DFT results

chalcopyrite InAuTe2(1 1 0) surface by r²SCAN+rVV10 => E_vac − E_VBM 4.99 eV
Al2Pt3Ca(10-11) surface (P6/mmm, #191) by DFT-r2SCAN => specific surface energy 1.62 J/m2
Cu17In2 (R-3m) by DFT-r2SCAN => heat of formation 0.07 eV/atom
Fe5SiB2(1 1 0) surface (I4/mcm, #140) by DFT-r2SCAN => specific surface energy 2.43 J/m2
OsWTa2 (Fm-3m, #225) by DFT-r2SCAN => magnetization M 0.00 Bohr magnetons per atom
C14 TiZn2 (P63/mmc), (10-11) surface by DFT-r2SCAN => specific surface energy 1.82 J/m2
NaBS2 (R-3c), (12-32) surface by r²SCAN+rVV10 => specific surface energy 0.33 J/m2
PtSm2Ge2 (C2/m, #12) by DFT-r2SCAN => B_0 97 GPa
TiZr5N6 (P63/mcm, #193) by DFT-r2SCAN => volume 11.7 A^3/atom
AlNiLa3S7 (P63, #173) by DFT-HSE06 => calculated minimum direct band gap 3.08 eV
Sr2Te3 (P-1, #2) by DFT-HSE06 => calculated E_gap 1.21 eV
Ba6N3Br2F (P-3m1, #164) by diffusion Monte Carlo on cohesion (with LDA's fixed nodes) => DMC cohesive energy 4.10 eV/atom